Simulation summary

crystal; case; method; remark; result
zinc-blende InAs; indium-site vanadium, using elemental reference phases for the atomic chemical potentials; DFT-HSE06; "a hybrid suits this metal reservoir poorly; not checked against measurements"; "defect formation energy with EF halfway between the VBM and CBM -0.02 eV; preferred defect charge q with the electron chemical potential at mid-gap 0.00 e; formation energy (charge 0, Fermi level at VBM) -0.02 eV"
bcc-Mo(110)/fcc-Cu(111) interface at an interfacial Cl coverage of 7.8 atoms nm⁻²; stacking from bottom to top, 11:14 coincidence cell, strain ≤ 1.7%, close-packed rows rotated by 4° from one crystal to the next; LAK + Landauer transport; "the same calculation in r2SCAN missed its lab check on sharp joins of pure metals; an idealized interface"; "specific resistance 2.11 fΩ m²; mean electron reflectivity seen from the lower Mo 69.8 %; average probability that an electron coming from the upper Cu is reflected 70.2 %; G/A (Landauer) 0.3322 ×10¹⁵ S/m²"
unsupported 10-cation-layer slab model of the brookite TiO2 (001) surface; indexed with a = 9.2 Å, b = 5.4 Å, c = 5.1 Å, no adsorbates; r2SCAN+rVV10; not checked against measurements; "in-plane surface stress τ in the direction of the 5.44 Å cell vector (positive in tension) -1.00 N/m; τ⊥ (surface stress normal to the 5.44 Å cell edge, tension positive) -1.43 N/m; absolute in-plane shear surface stress parallel to the 5.44 Å cell edge 0.04 N/m"
hydroxylated (010) surface of β-Ga2O3 with terminal and bridging OH densities of 5.8 and 5.8 nm⁻², respectively; reaction O-H* + Sn(tBu)(NMe2)3 → O-Sn(tBu)(NMe2)2* + HNMe2 (first ligand exchange), in-plane supercell area 1.37 nm²; RPBE//r2SCAN+rVV10; not checked against measurements; "ΔE_ads before reaction (negative if bound) 0.39 eV; reaction energy ΔE, separated reactants → separated products, at the most favorable site found 0.34 eV"